According to r²SCAN, bismuth substituting for silicon (Bi_Si) in Al₄PtSi (P4/mmm) (sublattice concentration 1/4) has a density of states N(E) averaged over approximately EF ± 0.4 eV of 0.268 states/eV per atom.
According to GGA-PBEsol, platinum substituting for gold (Pt_Au) in yuanjiangite (SnAu) (sublattice concentration 1/16) has a density of states N(E) averaged over approximately EF ± 0.4 eV of 0.340 states/eV per atom.
According to GGA-PBEsol, aluminum substituting for germanium (Al_Ge) (site 1 of 3) in RhGe₄ (P3₁21) (sublattice concentration 1/24) has a density of states N(E) averaged over approximately EF ± 0.4 eV of 0.280 states/eV per atom.
According to HSE06, a neutral native nitrogen interstitial (Nᵢ) in Mo₅VTi₂N₄ (Pmm2) (24-atom supercell) has a density of states N(E) averaged over approximately EF ± 0.4 eV of 0.385 states/eV per atom.